DFT results

At the PET-MAD-S 1.6 (machine-learned potential) level, HgNb2Rh4Zn (space group Cmmm, no. 65) (remark: doubtful: it relaxed to a cell whose proportions differ from the given one's by over 8%) shows a B0 of 215 GPa.
At the HSE12 level, AsSbSr4 (space group P4/mmm, no. 123) shows a B0 of 32 GPa.
According to PET-OMat-S (machine-learned potential), Ag2CdSiSe4 (space group Pmn21) has a B0 of 45 GPa.
According to DFT (PBEsol), CdO3Sr2 (space group Immm, no. 71) has a B0 of 104 GPa.